Computed values

gallium aluminum arsenide (Ga2AlAs3) (space group P-4m2, tetragonal), Va_As (q = 0) (site 3 of 3), 24-atom cell, chemical potentials of the pure elements / vdW-DF2 (remark: doubtful: it includes the strain energy of another functional's geometry) / formation energy: 1.6 eV
iron cobalt boride (FeCoB2) (space group Pmn21, orthorhombic), Va_Fe (q = 0), 32-atom cell, chemical potentials of the pure elements / PET-OMat-S (machine-learned potential) / formation energy: 1.6 eV
Ga2AlPAs2 (space group Imm2, orthorhombic), Va_P (q = 0), 30-atom cell, chemical potentials of the pure elements / DFT (r2SCAN) (remark: doubtful: it includes the strain energy of another functional's geometry) / formation energy: 4.3 eV
β-GaN, H_i (q = 0), 32-atom host supercell, N-rich regime / DFT (LDA) (remark: doubtful: it includes the strain energy of another functional's geometry) / formation energy: 2.5 eV
TiMoN2 (space group P-3m1), neutral H interstitial, under +0.5% of biaxial strain in the (0001) plane, 36-atom cell, from the pure elements / rev-vdW-DF2 (remark: doubtful: it includes the strain energy of another functional's geometry) / formation energy: 1.5 eV
α-SnO, Va_Sn (q = 0), 32-atom host supercell, O-rich regime / rev-vdW-DF2 / formation energy: -0.6 eV
ordered CuGa0.5In0.5O2 (space group P-3m1, trigonal), Va_Ga (q = 0), 32-atom cell, chemical potentials of the pure elements / DFT (LDA) (remark: doubtful: it includes the strain energy of another functional's geometry) / formation energy: 6.7 eV
trigonal Te (space group P3121, trigonal), Va_Te (q = 0), 27-atom cell, chemical potentials of the pure elements / PBE+D3 (remark: doubtful: it includes the strain energy of another functional's geometry) / formation energy: 0.8 eV [lab value: Te (P3121): vacancy formation energy 0.8 eV (single crystal, approximate, from quenched-in acceptor concentration attributed to vacancies, quenching)]
intermetallic Hf2IrAgSn2 (space group R3m, rhombohedral), Ir_Hf (q = 0) (10-fold site), 24-atom cell, chemical potentials of the pure elements / DFT (LDA) / formation energy: 4.3 eV
ordered PbS0.5Se0.5 (space group P4/nmm, tetragonal), Pb_Se (q = 0), 32-atom cell, chemical potentials of the pure elements / DFT-PBEsol / formation energy: 2.8 eV
intermetallic Mg2Sc (space group P63/mmc, hexagonal), Va_Sc (q = 0), 24-atom host supercell, Mg-rich regime / DFT (r2SCAN) / formation energy: 1.9 eV
tantalum niobium carbide (Ta2Nb4C3) (space group Cm, monoclinic), Va_Nb (q = 0) (site 4 of 4), 27-atom cell, chemical potentials of the pure elements / MACE-MPA-0 (machine-learned potential) / formation energy: 4.3 eV
SnSi5Ge6 (space group Pm, monoclinic), Si_Ge (q = 0) (site 6 of 6), 24-atom cell, chemical potentials of the pure elements / DFT (r2SCAN) / formation energy: 0.0 eV
ordered KTa0.5Nb0.5O3 (space group P4/mmm, tetragonal), H_i (q = 0), 30-atom cell, chemical potentials of the pure elements / DFT-PBE (remark: doubtful: it includes the strain energy of another functional's geometry) / formation energy: 3.4 eV
ordered ZnSe0.5Te0.5 (space group P3m1, trigonal), Va_Zn (q = 0) (next to 4 Se), 32-atom cell, chemical potentials of the pure elements / PET-OMat-S (machine-learned potential) / formation energy: 2.6 eV
Hf3C2N (space group I4/mmm, tetragonal), Va_C (q = 0), 30-atom cell, chemical potentials of the pure elements / PET-OMAD-S (machine-learned potential) / formation energy: 1.9 eV